## gas-phase oxidative addition Ru(Me-amd)2(CO) + CH4 → RuH(Me-amd)2(CH3)(CO), Me-amd: N,N'-dimethylacetamidinate
ωB97X-D3(BJ) results
molar entropy of the transition structure for elementary step 2 of 2 on the singlet PES relative to the separated reactants (298 K, 1 bar): -160.5 J/(mol K)
zero-point vibrational energy (ZPVE) of the transition state relative to the separated reactants for singlet step 2 of 2: 2.9 kJ/mol

## subsurface interstitial N under the Si-terminated NbSi2(10-12) surface, the most weakly bound atom of an adsorbed layer of 9.8 N atoms/nm² (10 per cell), with the others left on the surface, most stable site 2.15 to 4.3 Å deep
r2SCAN+rVV10 on rescaled rev-vdW-DF2 geometries results
remark: the same calculation in rev-vdW-DF2 missed its lab check on pure metals; the layer reconstructs the surface, and other reconstructions may be lower
energy relative to adsorbed N: 1.11 eV

## gaseous nBuNH2, name: butylamine
binary-encounter-Bethe (BEB) theory on G0W0 levels//ωB97X-D3(BJ) results
remark: this method missed its lab check
σ_max (total electron-impact ionization): 14.5 Å²

## thermal rhodium ALD on Rh(100) with CpRh(ethylene)2 pulsed first and O3 second, doses: 10 Pa for 2 s then 100 Pa for 10 s, with 5 s purges
a mean-field microkinetic model on rev-vdW-DF2 (worse than guessing on published processes) results
remark: this model missed its lab check; the precursor already loosens a ligand as it lands; the model has no sink for the precursor's carbon, so any that stays limits growth; saturation is unsure, as dense layers rebuild the surface; no growth of Rh, with solid RhO2 favoured; that may be false, as this functional puts deposition too far uphill
net Rh growth per cycle at 100 °C: 0.00 atoms/nm²

## one W interstitial in hydrogenated amorphous silicon carbide, a-SiC:H, at 42% H, charge state 0, averaged over cells
DD-PBE0 on r2SCAN geometries results
remark: not checked against measurements; the glass is a bond-switching model; a lower path may be missing; an electronic state is unsure; a saddle is unconfirmed
activation barrier for moving 10 Å from the ground-state site: 7.74 eV

## a-InGaZnO (In:Ga:Zn = 5:1:6), interstitial H (charge 0; as H on metal; nearest metals Zn at 1.8 Å, Zn at 1.8 Å, In at 2.1 Å, Zn at 2.9 Å and In at 3.5 Å)
HSE06 results
remark: not checked against measurements; a learned potential made the glass; the structure isn't a minimum in HSE06
energy above the mean of the adjacent charge states, positive if this form is never stable, only the hydride counted at -1: 2.21 eV

## α-CaF2, H-Na pair (H(i)–Na(Ca)), charge 0, atom: F with 1 H at 1.13 Å, 1 F at 2.26 Å, 3 Ca at 2.48 to 2.52 Å and 1 Na at 2.54 Å, 1.1 Å from the defect
r2SCAN ΔSCF results
remark: such values missed their lab check, which had only other elements
ΔBE(F 1s) vs. defect-free bulk: 1.90 eV
initial-state F 1s binding-energy shift with respect to the pristine crystal: 1.64 eV
final-state relaxation contribution to the F 1s BE shift from the perfect-lattice value: 0.26 eV

## F-covered AlN(0001) (3 F per 4 topmost Al), C atom (bonded to 3 H and In; C-In 2.14 Å) of intact adsorbed InMe3, adsorbed at a surface density of 1.00 × 10¹⁴ per cm²
r2SCAN ΔSCF on r2SCAN+rVV10 geometries results
remark: its lab check passed, but had no case like this; the slab has an unscreened polarization field; partly dissociated, with a bond stretched by over 18%; the slab's own field lowers the top's lines by roughly 0.55 eV against the substrate's; at best metastable, as a reacted form is lower; a bond of the surface opens
E_B(C 1s) (adsorbate-free surface E_vac = 0, calibrated to one experimental line): 290.80 eV

## amorphous indium zinc oxide with an atomic In:Zn ratio of 5:1, O atom (bonded to 4 In; 3.10 Å from the defect) at interstitial H (charge -1; as a hydroxyl; nearest metals Zn at 2.2 Å, In at 2.3 Å, In at 2.6 Å, In at 2.8 Å and In at 3.4 Å)
r2SCAN results
remark: not checked against measurements; a learned potential made the glass; it may ionize in a larger cell; metals trap two of the electrons, and in HSE06 such forms are almost never as stable as charge +1; without the cell's charged background, about 0.2 eV higher per unit of positive charge; with the core hole its sign may differ
O 1s binding energy shift in the initial-state approximation, relative to the O mean in the pristine film: -0.27 eV
change in the atom's initial-state O 1s binding energy on introducing the defect: -0.02 eV

## sapphire (Al2O3), Ga-C pair (Ga(Al)–C(Al)), charge +3, spin 1, about C1 symmetry, nucleus: Al with 6 O at 1.82 to 1.99 Å, 1.88 Å from the atom with the most spin
r2SCAN on HSE06 geometries results
remark: the isotropic part lacks core polarization
²⁷Al isotropic hyperfine coupling constant: -11.6 MHz
²⁷Al anisotropic hyperfine constant b (A∥ = a + 2b): 0.48 MHz

## C (space group Fd-3m), Be on C's site, charge 0, spin 1, about Cs symmetry
r2SCAN on HSE06 geometries results
total beryllium spin population: 0.19 electrons
total carbon spin population: 1.80 electrons

## Sn on Si's site near the interface of Si4O5N2 on Si(001), 1.2 Å into the amorphous Si4O5N2 from interface 2, at a site bonded to 1 N + 3 O
TASK results
remark: one site in one model; a metastable level in HSE06; includes a wider rearrangement of the stack; the same calculation in HSE06 missed its lab check
-1/-2 trap level above the silicon valence band edge: 0.64 eV

## interstitial F at the coincidence interface of tetragonal MoSi2(110) with two sheets of graphene, solute density one per 0.71 nm², 4:13 coincidence cell, 13.9° rotation, graphene strained by 2.1% and 1.8%
r2SCAN+rVV10 results
remark: not checked against measurements; an idealized interface, with no sites tried inside the graphene
minimum segregation energy over all sites, referenced to an interstitial site in bulk MoSi2 (negative = attractive): -5.51 eV

## the aqueous cleavage of the Si-O bond of Si(OSiH3)F2-OSiH3 (a cluster model of SiO2) by HF2⁻, 4 further explicit waters, etchant at 1 mol/L, associative path
ωB97M-V/C-PCM//B3LYP-D4 results
remark: this method missed its lab check; rough, as its top isn't a saddle
activation free energy at 25 °C (largest rise from the reactants or any earlier minimum): 33.6 kJ/mol
log10 of the Eyring rate constant per bond (s⁻¹) at 25 °C and 1 M etchant: 6.9

## reaction SiH4* → SiH3* + H* on Si-terminated IrSi(011) (axes b < a < c) precovered with 8.9 Cl per nm², periodic surface cell of 1.57 square nanometres
optB88-vdW//rev-vdW-DF2 results
remark: the same calculation in rev-vdW-DF2 missed its lab check on clean surfaces' barriers
barrier height from the adsorbed reactant to the transition state: 0.56 eV
E_TS − E(separately adsorbed products): 1.68 eV

## C diffusion along the Mo(110)/Ta-terminated WC-type TaN(0001) coincidence interface, 15:14 heterointerface supercell, azimuthal angle 0.4°, misfit strain of 1.4% and -0.7% accommodated in TaN
r2SCAN results
remark: this method missed its lab check; an idealized interface
diffusion activation energy along [-111], including any defect formation: 2.93 eV
diffusion activation energy along [1-12], including any defect formation: 2.93 eV
activation energy in the easiest direction minus the bulk value: 1.61 eV
lowest grain-boundary diffusion activation energy relative to bulk, including the segregation energy: -0.60 eV

## interstitial O near the interface of ZrO2/SiO2 on Si(001), 2.4 Å into the amorphous SiO2 from interface 3, the second interface of SiO2 with ZrO2, bonded to 2 Si at charge 0, bonded to 2 Si at charge -2, Fermi level at the VBM of Si, against O2 molecules
HISS results
remark: one site in one model; not converged with the cell's size; not checked against measurements
defect formation energy in charge state -2: -0.31 eV

## zinc blende ZnO doped with 41.7% Ca on the cation sites, zero stress, one Zn28Ca20O48 special quasirandom structure (SQS)
PBEsol results
remark: not checked against measurements
energy referenced to the wurtzite polymorph: 41.6 meV per formula unit

## Ag (space group Fm-3m, #225), freestanding 2.29-nm-diameter nanowire oriented along the [110] direction, 69 atoms/cell, 300 K, I ∥ wire axis, site-projected within atomic spheres
r2SCAN results
proportion of the total ballistic conductance G_bal on atoms with reduced coordination: 37.0 %

## Bi located at the Σ7 (321)[-111] symmetrical tilt grain boundary in body-centred cubic Mo, A = 0.93 nm² per solute
RPBE results
remark: the same calculation in r2SCAN missed its lab check
min E_seg vs. substitutional solute in bulk Mo (E_seg < 0: segregation favored): -1.64 eV

## monoclinic ZrO2 (space group P21/c), La on Zr's site next to Ta on Zr's site, charge -1, spin 1/2, about C1 symmetry
DD-PBE0 on HSE06 geometries results
total lanthanum spin population: 0.00 electrons
total oxygen spin population: 0.25 electrons
total tantalum spin population: 0.62 electrons
total zirconium spin population: 0.12 electrons

## β-Si3N4, Si-site Tc, charge -2, spin 1/2, about C1 symmetry, nucleus: Si with 4 N at 1.65 to 1.77 Å, 3.06 Å from the atom with the most spin
DD-PBE0 on HSE06 geometries results
Voronoi spin population of the atom: 0.015 electrons

## cubic rocksalt (B1) AlN with gallium and lutetium substituting 16.7% and 16.7% of the cations, respectively, zero stress, one Al32Ga8Lu8N48 special quasirandom structure (SQS)
PBEsol results
remark: not checked against measurements
lattice constant a: 4.220 Å

## dimerized Si0.5Ge0.5(100) (2×1) with one Cl adsorbed on every dimer atom, one impact of a neutral 35 eV Ar atom, impact along the surface normal, aimed at 0.1 Å from the centre of the broadest gap between the top-lying atoms, b = 1.85 Å relative to Ge 1.2 Å below the top and b = 0.23 Å relative to Ge 2.5 Å below the top, slab at 0 K, depths from the host's highest atom, sign negative above it
r2SCAN molecular dynamics results
remark: one trajectory, not a mean
nearest-neighbor distance d_NN of the projectile at 234.2 fs: 4.11 Å